Relaxed structures from a DFT study of the recoil ejection of O from the surface of initially bare TiN(100), then modified (added O: 11.2 per nm²)

They can include metastable forms, forms that only their symmetry keeps from distorting, and reference structures, such as a clean host or a free molecule. Many lattices were held, and may come from another functional. Learned potentials proposed many of the starting structures, and made any amorphous part.

A slab (32 N, 8 O and 32 Ti atoms), relaxed in r2SCAN with the first 32 atoms held:
72
Lattice="8.4487 0 0 0 8.4487 0 0 0 22.6" pbc="T T F"
N 0 0 2
Ti 2.112 0 2
N 4.224 0 2
Ti 6.337 0 2
Ti 0 2.112 2
N 2.112 2.112 2
Ti 4.224 2.112 2
N 6.337 2.112 2
N 0 4.224 2
Ti 2.112 4.224 2
N 4.224 4.224 2
Ti 6.337 4.224 2
Ti 0 6.337 2
N 2.112 6.337 2
Ti 4.224 6.337 2
N 6.337 6.337 2
Ti 0 0 4.112
N 2.112 0 4.112
Ti 4.224 0 4.112
N 6.337 0 4.112
N 0 2.112 4.112
Ti 2.112 2.112 4.112
N 4.224 2.112 4.112
Ti 6.337 2.112 4.112
Ti 0 4.224 4.112
N 2.112 4.224 4.112
Ti 4.224 4.224 4.112
N 6.337 4.224 4.112
N 0 6.337 4.112
Ti 2.112 6.337 4.112
N 4.224 6.337 4.112
Ti 6.337 6.337 4.112
N 2.12 2.117 6.204
N 0.026 4.217 6.168
N 4.21 4.241 6.208
N 2.126 6.32 6.209
N 6.312 6.343 6.168
N 4.215 8.443 6.204
N 6.324 2.13 6.261
N 0.012 8.428 6.261
Ti 0.053 2.139 6.355
Ti 6.327 4.271 6.443
Ti 0.01 6.289 6.446
Ti 6.283 8.42 6.356
Ti 4.193 2.14 6.508
Ti 2.143 8.42 6.509
Ti 2.118 4.236 6.562
Ti 4.218 6.324 6.563
N 6.403 0.115 8.283
N 8.382 1.996 8.281
N 6.451 4.178 8.287
N 8.338 6.383 8.29
N 4.355 2.171 8.351
N 2.051 4.18 8.437
N 4.287 6.381 8.437
N 1.981 8.395 8.353
Ti 6.38 2.223 8.587
Ti 8.405 8.339 8.589
Ti 1.058 2.95 9.504
Ti 7.393 5.281 9.5
Ti 5.279 7.612 9.506
Ti 3.167 5.282 9.572
Ti 4.16 2.251 10.206
Ti 2.179 8.317 10.208
O 6.019 2.154 10.348
O 0.048 4.123 10.434
O 6.294 6.443 10.436
O 0.32 8.423 10.351
O 4.119 0.226 10.517
O 2.222 1.894 10.517
O 3.966 4.057 10.622
O 2.376 6.512 10.624
